Simulation summary

Within LAK on r2SCAN geometries, an O atom (neighbours Zn at 1.97 Å (which has 4 O), In at 2.06 Å (4 O), In at 2.10 Å (5 O); 2.63 Å from the defect) at an O vacancy (charge +1; the missing O was bonded to 3 In; nearest metals In at 2.1 Å, In at 2.3 Å, In at 2.5 Å, Ga at 3.2 Å and Zn at 3.6 Å) in low-density a-InGaZnO4 (ρ = 4.75 g/cm³) (remark: a learned potential made the glass; it may ionize in a larger cell; this form is never the stable one in HSE06) is found to have a s-projected atomic spin population (PAW sphere) of 0.011 electrons and a p-projected spin density integrated over the atomic PAW sphere of 0.036 electrons. Within LAK on r2SCAN geometries, an H atom (neighbours Zn at 1.67 Å (which has 3 O), Zn at 1.68 Å (3 O); nearest O at 2.27 and 2.49 Å) at interstitial H (charge 0; as H on metal; nearest metals Zn at 1.7 Å, Zn at 1.7 Å, In at 2.8 Å, Zn at 3.0 Å and In at 3.0 Å) in amorphous indium zinc oxide with an atomic In:Zn ratio of 1:5 (remark: a learned potential made the glass; the structure isn't a minimum in HSE06; this form is never the stable one in HSE06) is found to have a s-projected atomic spin population (PAW sphere) of 0.061 electrons. An O atom (neighbours Ga at 1.84 Å (which has 4 O), Ga at 1.91 Å (5 O), Ga at 1.96 Å (3 O); 3.28 Å from the defect) at an O vacancy (charge +1; the missing O was bonded to 3 Ga; nearest metals Ga at 1.7 Å, Ga at 2.5 Å, Ga at 2.6 Å, Ga at 3.6 Å and Ga at 3.6 Å) in a-Ga2O3 was studied in LAK on r2SCAN geometries (remark: a learned potential made the glass; this form is never the stable one in HSE06), where its s-projected atomic spin population (PAW sphere) equals 0.008 electrons and its p-projected spin density integrated over the atomic PAW sphere equals 0.049 electrons. An O atom (neighbours Ga at 1.84 Å (which has 4 O), Ga at 1.85 Å (4 O), In at 2.16 Å (4 O); 2.43 Å from the defect) at an O vacancy (charge +1; the missing O was bonded to 2 In and 1 Ga; nearest metals In at 2.3 Å, In at 2.4 Å, Ga at 2.9 Å, In at 3.0 Å and Zn at 3.4 Å) in amorphous multicomponent oxide with In, Ga and Zn cations in a mole ratio of 2:3:1 was studied in LAK on r2SCAN geometries (remark: a learned potential made the glass; it may ionize in a larger cell; this form is never the stable one in HSE06), where its s-projected atomic spin population (PAW sphere) equals 0.013 electrons and its p-projected spin density integrated over the atomic PAW sphere equals 0.040 electrons. Within DFT (r2SCAN), an H atom (neighbours Ga at 1.69 Å (which has 3 O), Zn at 1.85 Å (3 O), Zn at 1.92 Å (3 O); nearest O at 2.55 and 2.73 Å) at an O vacancy holding one H (charge 0; as H on metal; the missing O was bonded to 1 Ga and 3 Zn; nearest metals Zn at 1.8 Å, Ga at 1.8 Å, Zn at 2.9 Å, Zn at 3.4 Å and Zn at 3.4 Å) in amorphous multicomponent oxide with In, Ga and Zn cations in a mole ratio of 1:1:2 (remark: a learned potential made the glass; this form is never the stable one in HSE06) is found to have a s-projected atomic spin population (PAW sphere) of 0.001 electrons. An O atom (neighbours Ga at 1.85 Å (which has 4 O), Ga at 1.85 Å (3 O), In at 2.19 Å (4 O); 2.29 Å from the defect) at an O vacancy holding one H (charge 0; as H on metal; the missing O was bonded to 2 In, 1 Ga and 1 Zn; nearest metals In at 1.9 Å, Zn at 2.0 Å, Ga at 2.6 Å, In at 2.6 Å and Zn at 3.0 Å) in amorphous multicomponent oxide with In, Ga and Zn cations in a mole ratio of 1:3:6 was studied in HSE06 on r2SCAN geometries (remark: a learned potential made the glass; this form is never the stable one in HSE06), where its s-projected atomic spin population (PAW sphere) equals 0.005 electrons and its p-projected spin density integrated over the atomic PAW sphere equals 0.043 electrons. Within HSE06 on r2SCAN geometries, a Zn atom (neighbours O at 1.93, 1.98, 2.01, 2.22 and 2.37 Å; nearest metal Zn at 3.03 Å; 3.54 Å from the defect) at interstitial H (charge 0; as H on metal; nearest metals Zn at 1.6 Å, Zn at 1.8 Å, Zn at 2.4 Å, Zn at 3.2 Å and Zn at 3.3 Å) in amorphous multicomponent oxide with In, Ga and Zn cations in a mole ratio of 5:1:6 (remark: a learned potential made the glass; the structure isn't a minimum in HSE06; this form is never the stable one in HSE06) is found to have a s-projected atomic spin population (PAW sphere) of -0.002 electrons, a p-projected spin density integrated over the atomic PAW sphere of -0.001 electrons and a spin-up minus spin-down d occupation in the atom's PAW sphere of 0.006 electrons. A Zn atom (neighbours O at 1.94, 1.94, 2.07 and 2.20 Å; nearest metal Ga at 3.12 Å; 2.19 Å from the defect) at an O vacancy (charge +1; the missing O was bonded to 3 Ga and 1 Zn; nearest metals Ga at 1.6 Å, Zn at 2.2 Å, Ga at 2.5 Å, Ga at 2.5 Å and Ga at 3.2 Å) in amorphous gallium zinc oxide with an atomic Ga:Zn ratio of 5:1 was studied in HSE06 on r2SCAN geometries (remark: a learned potential made the glass; this form is never the stable one in HSE06), where its s-projected atomic spin population (PAW sphere) equals 0.002 electrons, its p-projected spin density integrated over the atomic PAW sphere equals 0.003 electrons and its spin-up minus spin-down d occupation in the atom's PAW sphere equals 0.005 electrons. A Ga atom (neighbours O at 1.81, 1.83, 1.83 and 1.86 Å; nearest metal Zn at 3.07 Å; 4.37 Å from the defect) at an O vacancy (charge +1; the missing O was bonded to 2 Ga and 1 Zn; nearest metals Zn at 1.8 Å, Ga at 1.8 Å, Ga at 2.3 Å, Zn at 3.5 Å and In at 3.6 Å) in amorphous multicomponent oxide with In, Ga and Zn cations in a mole ratio of 1:4:1 was studied in LAK on r2SCAN geometries (remark: a learned potential made the glass; this form is never the stable one in HSE06), where its s-projected atomic spin population (PAW sphere) equals 0.003 electrons, its p-projected spin density integrated over the atomic PAW sphere equals 0.003 electrons and its spin-up minus spin-down d occupation in the atom's PAW sphere equals 0.001 electrons. An O atom (neighbours Zn at 1.90 Å (which has 3 O), In at 2.21 Å (4 O), In at 2.27 Å (4 O), In at 2.37 Å (6 O); 2.87 Å from the defect) at an O vacancy (charge +1; the missing O was bonded to 1 In and 3 Zn; nearest metals In at 2.2 Å, Zn at 2.2 Å, Zn at 2.3 Å, Zn at 2.5 Å and Zn at 3.7 Å) in amorphous multicomponent oxide with In, Ga and Zn cations in a mole ratio of 2:1:2 was studied in DFT (r2SCAN) (remark: a learned potential made the glass; it may ionize in a larger cell; this form is never the stable one in HSE06), where its s-projected atomic spin population (PAW sphere) equals 0.010 electrons and its p-projected spin density integrated over the atomic PAW sphere equals 0.054 electrons. Within LAK on r2SCAN geometries, an In atom (neighbours O at 1.99, 2.06, 2.10 and 2.24 Å; nearest metal Ga at 3.15 Å; 2.25 Å from the defect) at an O vacancy (charge +1; the missing O was bonded to 1 In, 1 Ga and 1 Zn; nearest metals Ga at 1.8 Å, In at 2.3 Å, Zn at 2.6 Å, Ga at 3.4 Å and Zn at 3.5 Å) in amorphous multicomponent oxide with In, Ga and Zn cations in a mole ratio of 2:1:1 (remark: a learned potential made the glass; it may ionize in a larger cell; this form is never the stable one in HSE06) is found to have a s-projected atomic spin population (PAW sphere) of 0.014 electrons, a p-projected spin density integrated over the atomic PAW sphere of 0.013 electrons and a spin-up minus spin-down d occupation in the atom's PAW sphere of 0.007 electrons. Within HSE06 on r2SCAN geometries, a Ga atom (neighbours O at 1.82, 1.84, 1.87 and 1.89 Å; nearest metal Zn at 2.96 Å; 6.97 Å from the defect) at an O vacancy (charge +1; the missing O was bonded to 2 Ga and 1 Zn; nearest metals Zn at 2.0 Å, Ga at 2.3 Å, Ga at 2.4 Å, Ga at 3.0 Å and In at 3.4 Å) in amorphous multicomponent oxide with In, Ga and Zn cations in a mole ratio of 1:3:2 (remark: a learned potential made the glass; this form is never the stable one in HSE06) is found to have a s-projected atomic spin population (PAW sphere) of 0.002 electrons, a p-projected spin density integrated over the atomic PAW sphere of 0.002 electrons and a spin-up minus spin-down d occupation in the atom's PAW sphere of 0.001 electrons. An In atom (neighbours O at 2.08, 2.08, 2.10 and 2.36 Å; H at 1.96 and 2.10 Å; nearest metal Zn at 2.96 Å; 1.91 Å from the defect) at an O vacancy holding two H (charge +1; as two H on metals; the missing O was bonded to 1 In and 3 Zn; nearest metals Zn at 1.7 Å, In at 1.9 Å, Zn at 2.2 Å, Zn at 2.7 Å and In at 3.2 Å) in amorphous In-Zn oxide (In:Zn = 1:2) was studied in LAK on r2SCAN geometries (remark: a learned potential made the glass; this form is never the stable one in HSE06), where its s-projected atomic spin population (PAW sphere) equals -0.006 electrons, its p-projected spin density integrated over the atomic PAW sphere equals -0.004 electrons and its spin-up minus spin-down d occupation in the atom's PAW sphere equals 0.016 electrons. A Ga atom (neighbours O at 1.79, 1.80 and 1.86 Å; nearest metal Ga at 3.03 Å; 2.61 Å from the defect) at an O vacancy holding one H (charge 0; as H on metal; the missing O was bonded to 1 In and 2 Ga; nearest metals Ga at 1.9 Å, In at 2.1 Å, Ga at 2.6 Å, Zn at 2.7 Å and In at 3.3 Å) in amorphous In-Ga-Zn oxide (In:Ga:Zn = 1:2:1) was studied in DFT (r2SCAN) (remark: a learned potential made the glass; this form is never the stable one in HSE06), where its s-projected atomic spin population (PAW sphere) equals 0.032 electrons, its p-projected spin density integrated over the atomic PAW sphere equals 0.057 electrons and its spin-up minus spin-down d occupation in the atom's PAW sphere equals 0.013 electrons. A Ga atom (neighbours O at 1.83, 1.83, 1.85 and 1.97 Å; nearest metal Ga at 3.04 Å; 4.5 Å from the defect) at an O vacancy holding two H (charge +1; as H2; the missing O was bonded to 3 Ga; nearest metals Ga at 2.2 Å, Ga at 2.2 Å, Ga at 2.5 Å, In at 3.5 Å and Ga at 3.7 Å) in amorphous In-Ga oxide (In:Ga = 1:5) was studied in HSE06 on r2SCAN geometries (remark: a learned potential made the glass; it may ionize in a larger cell; this form is never the stable one in HSE06), where its s-projected atomic spin population (PAW sphere) equals 0.002 electrons, its p-projected spin density integrated over the atomic PAW sphere equals 0.002 electrons and its spin-up minus spin-down d occupation in the atom's PAW sphere equals 0.000 electrons. Within HSE06 on r2SCAN geometries, an In atom (neighbours O at 2.07, 2.09, 2.13, 2.20 and 2.29 Å; H at 2.38 Å; nearest metal In at 2.92 Å; 2.38 Å from the defect) at interstitial H (charge 0; as H on metal; nearest metals Zn at 1.7 Å, In at 2.4 Å, Zn at 3.0 Å, In at 3.2 Å and Zn at 3.2 Å) in amorphous multicomponent oxide with In, Ga and Zn cations in a mole ratio of 4:2:3 (remark: a learned potential made the glass; the structure isn't a minimum in HSE06; this form is never the stable one in HSE06) is found to have a s-projected atomic spin population (PAW sphere) of -0.004 electrons, a p-projected spin density integrated over the atomic PAW sphere of 0.001 electrons and a spin-up minus spin-down d occupation in the atom's PAW sphere of 0.007 electrons.